Within r2SCAN, Nb5Ni4P4 in I4/m, #87 is found to have a plasma energy ħω_p along a of 2.3 eV and a plasma energy along the c axis of 2.6 eV. MnInCr2O6 in P1, #1 was studied in r2SCAN+U and HSE06 (remark: signs depend on the cell's orientation), where its e11 component of the piezoelectric stress tensor equals -0.37 C m⁻², its e12 component of the piezoelectric stress tensor equals 0.52 C m⁻², its e13 component of the piezoelectric stress tensor equals 0.19 C m⁻², its e14 component of the piezoelectric stress tensor equals -0.29 C m⁻², its e15 component of the piezoelectric stress tensor equals -0.02 C m⁻² and its e16 component of the piezoelectric stress tensor equals -0.20 C m⁻². Within PBEsol + SOC, Ca3Ir4Ge4 in I-43m is found to have a superconducting critical temperature Tc at μ* = 0.10 of 4.3 K and a superconducting critical temperature Tc at μ* = 0.16 of 2.1 K. CaIn2As2 in P63/mmc was studied in r2SCAN and r2SCAN+rVV10, where its clamped-ion dielectric permittivity ε(∞) equals 11.7, its ionic contribution to the dielectric constant equals 6.77, its RI equals 3.42, its birefringence magnitude equals 0.277, its reflectivity below the band gap equals 0.300 and its αe equals 24.7 Å³ per formula unit. GdBi2O4Br in P4/mmm, #123 was studied in r2SCAN, where its formation energy from the elements equals -2.13 eV/atom. BaZnBi2 in I4/mmm, #139 was studied in r2SCAN+rVV10, where its elastic bulk modulus equals 37 GPa. Within r2SCAN, VAu2 in Immm, #71 is found to have a square root of the per-axis mean-square displacement (MSD) of V at 298 K of 0.080 angstrom and a square root of the per-axis mean-square displacement (MSD) of Au at 298 K of 0.082 angstrom. Within r2SCAN+rVV10, CsKYb2P2 in P4mm, #99 is found to have a square root of the per-axis mean-square displacement (MSD) of Cs at 0 K of 0.052 angstrom, a square root of the per-axis mean-square displacement (MSD) of K at 0 K of 0.079 angstrom, a square root of the per-axis mean-square displacement (MSD) of Yb at 0 K of 0.039 angstrom and a square root of the per-axis mean-square displacement (MSD) of P at 0 K of 0.057 angstrom. BaPb in Cmcm, #63 was studied in HSE06 + SOC, where its intrinsic carrier density at room temperature equals 4.4e+20 cm^-3, its intrinsic carrier density at 600 K equals 4.8e+20 cm^-3 and its intrinsic carrier density at 900 K equals 5.6e+20 cm^-3. Within HSE06 + SOC, holes in MgSnAsP in I212121 is found to have a S at carrier concentration 1e+18 cm⁻³ and T = 300 K of 487 uV/K, a S at carrier concentration 1e+19 cm⁻³ and T = 300 K of 298 uV/K, a S at carrier concentration 1e+20 cm⁻³ and T = 300 K of 141 uV/K and a S at carrier concentration 1e+21 cm⁻³ and T = 300 K of 56 uV/K. Within r2SCAN+U, Gd2W2O7 in I4_1/a, #88 is found to have a maximum phonon frequency of 752 cm-1, a mean vibrational frequency of 326 cm-1, a Debye temperature from the first moment of the phonon density of states of 626 K, a widest phononic band gap of 33 cm-1, an E_ZPE of 60.6 meV per atom and a cV(298 K) of 0.274 J/(g K). CaCoSi4O10 in Ccce, #68 was studied in r2SCAN+U, where its maximum phonon frequency equals 1288 cm-1, its mean vibrational frequency equals 496 cm-1, its Debye temperature from the first moment of the phonon density of states equals 951 K, its widest phononic band gap equals 174 cm-1, its E_ZPE equals 92.2 meV per atom and its cV(298 K) equals 0.696 J/(g K). La2GeS5 in P2_1/c, #14 (evaluated at temperature T = 300 K) was studied in r2SCAN, where its lattice thermal conductivity along the a axis within a single 100 nm grain equals 1.1 W/mK, its lattice thermal conductivity along the b axis within a single 100 nm grain equals 1.2 W/mK and its c-axis κph within one 100 nm crystallite equals 1.1 W/mK. NdRh3C in Pm-3m, #221 was studied in r2SCAN + SOC (remark: The undoped crystal's own electrons and holes change the coefficient by 10 μV/K or more up to 10²¹ per cm³ at 300 K, up to 10²¹ at 600 K and up to 10²¹ at 900 K, and the second set's often at heavier doping and lower temperature too. Those values, of which some even have their sign reversed, hang on the overlap, and on giving electrons and holes the same relaxation time. r2SCAN can close a real gap. In the DFT code and without spin-orbit coupling, HSE06 gives these bands no gap), where its undoped Seebeck coefficient at room temperature in the density-of-states scattering model equals 8 uV/K, its undoped Seebeck coefficient at 600 K in the density-of-states scattering model equals 21 uV/K and its undoped Seebeck coefficient at 900 K in the density-of-states scattering model equals 29 uV/K. Hole-type charge carriers in Ca2ZnN2 in I4/mmm, #139 was studied in r2SCAN + SOC (remark: The undoped crystal's own electrons and holes change the coefficient by 10 μV/K or more up to 10¹⁹ per cm³ at 900 K, and the second set's often at heavier doping and lower temperature too. Those values hang on the gap, and on giving electrons and holes the same relaxation time. r2SCAN usually makes a gap too narrow. HSE06 gives these bands a gap of 1.63 eV), where its S at carrier concentration 1e+18 cm⁻³ and T = 900 K equals 300 uV/K, its S at carrier concentration 1e+19 cm⁻³ and T = 900 K equals 522 uV/K, its S at carrier concentration 1e+20 cm⁻³ and T = 900 K equals 338 uV/K and its S at carrier concentration 1e+21 cm⁻³ and T = 900 K equals 149 uV/K. Within HSE06 + SOC, hole-type charge carriers in chromium diphosphide in C2/m, #12 is found to have a (PF/τ)_max (300 K) of 2.0 ×10¹⁰ W/(m K² s), a (PF/τ)_max (600 K) of 5.6 ×10¹⁰ W/(m K² s) and a (PF/τ)_max (900 K) of 8.6 ×10¹⁰ W/(m K² s). Within r2SCAN, RbScS2 in R-3m, #166 is found to have a computed direct gap Eg^dir of 2.86 eV. Within r2SCAN+rVV10, BaCuCrTe3 in P2_1/m, #11 is found to have an average on-site harmonic force constant for barium of 62 N/m, an average on-site harmonic force constant for copper of 54 N/m, an average on-site harmonic force constant for chromium of 119 N/m and an average on-site harmonic force constant for tellurium of 95 N/m. β-magnesium molybdate was studied in r2SCAN, where its conduction band edge slope dE_c/dT at room temperature with fixed lattice parameters equals -0.58 meV/K, its conduction band edge shift due to zero-point motion in a fixed cell equals -423 meV and its CBM renormalization at room temperature without thermal expansion equals -520 meV. MgZnGeO4 in P4_122, #91 was studied in r2SCAN, where its magnesium phonon band centre equals 349 cm-1, its zinc phonon band centre equals 184 cm-1, its germanium phonon band centre equals 295 cm-1 and its oxygen phonon band centre equals 474 cm-1. Within r2SCAN, TlVO2(SO4)·3H2O in P21 is found to have a highest longitudinal-optic (LO) polar mode frequency of 3682 cm-1. Within r2SCAN, wurtzite magnesium selenide is found to have a constant-volume temperature coefficient of the bandgap at room temperature of -0.87 meV/K, a zero-point vibrational correction to the bandgap without lattice expansion of -157 meV and an electron-phonon renormalization of the band gap at room temperature (fixed lattice) of -346 meV. Within r2SCAN, Na4CuAuAs2 in C2/m, #12 (evaluated at temperature T = 300 K) is found to have a median mean free path (MFP) of heat-conducting phonons of 17 nm, a median speed of heat-carrying phonons of 1.7 km/s and a median relaxation time of heat-carrying phonons of 8.7 ps. Y2NiRuO6 in P21/c was studied in r2SCAN+U, where its square root of the per-axis mean-square displacement (MSD) of Y at 298 K equals 0.069 angstrom, its square root of the per-axis mean-square displacement (MSD) of Ni at 298 K equals 0.064 angstrom, its square root of the per-axis mean-square displacement (MSD) of Ru at 298 K equals 0.055 angstrom and its square root of the per-axis mean-square displacement (MSD) of O at 298 K equals 0.077 angstrom.